First-principles data

The Mg–N complex (MgSi–NO) in low quartz (silicon dioxide) (charge -1, spin 1, about C1 symmetry, nucleus: O with 2 Si at 1.60 to 1.62 Å, 2.71 Å from the atom with the most spin) was studied in DFT-HSE06, where its PAW-sphere p spin population of the atom equals 0.012 electrons.